Simulation summary

- GaAlNP (space group P3m1), (11-20) slab, d_slab = 8.9 Å: HSE06 conduction band minimum below the vacuum level 4.21 eV
- Ge2SiN4 (space group P21/m), (010) surface, 6.0 Å film: PBEsol conduction band minimum below the vacuum level 4.88 eV
- sinoite (Si2N2O), (110) slab, d_slab = 18.9 Å: SCAN conduction band minimum below the vacuum level 2.80 eV
- Cu2AlGaO4 (space group P-3m1), (11-20) surface, 7.4 Å film: PBE conduction band minimum below the vacuum level 3.86 eV
- NaNbSeS (space group P-6m2), (11-20) slab, d_slab = 8.5 Å: PBE conduction band minimum below the vacuum level 3.25 eV
- YAlN2 (space group P3m1), (11-20) slab, d_slab = 8.6 Å: PBEsol conduction band minimum below the vacuum level 2.06 eV
- Ge3STe2 (space group Cm), (010) slab, d_slab = 4.0 Å: HSE06 conduction band minimum below the vacuum level 3.79 eV
- GaAl2As2P (space group P3m1), (11-20) slab, d_slab = 4.0 Å: HSE06@PBE conduction band minimum below the vacuum level 3.38 eV
- cubic CsO4Cl, (110) slab, d_slab = 11.4 Å: PBE+D3(BJ) (remark: doubtful: the cells may differ in a second way, such as a distortion that only some of them made, so their differences needn't come from the stated change) conduction band minimum below the vacuum level 1.72 eV
- rock-salt BaS (space group Fm-3m), (110) slab, d_slab = 20.2 Å: PBEsol conduction band minimum below the vacuum level 2.30 eV [experimental value: BaS (cubic, Fm-3m): electron affinity = 0.84 eV (800 K)]
- BiSbTe3, isolated sheet: HSE06@PBE conduction band minimum below the vacuum level 4.05 eV
- monoclinic ZrO2, (001) slab, d_slab = 7.8 Å: HSE06@PBE conduction band minimum below the vacuum level 2.55 eV [experimental value: ZrO2 (phase not stated): electron affinity = 2.5 eV]
- SnO2, (001) film, about 8 Å thick: PBEsol conduction band minimum below the vacuum level 5.92 eV
- Cd3SSe2 (space group Imm2), (100) slab, d_slab = 6.5 Å: HSE06@PBE conduction band minimum below the vacuum level 3.92 eV
- Hg3S2Se (space group I-4m2), (100) slab, d_slab = 4.2 Å: PBEsol conduction band minimum below the vacuum level 4.29 eV
- GaAlNAs (space group P3m1), (11-20) slab, d_slab = 3.6 Å: r²SCAN conduction band minimum below the vacuum level 3.10 eV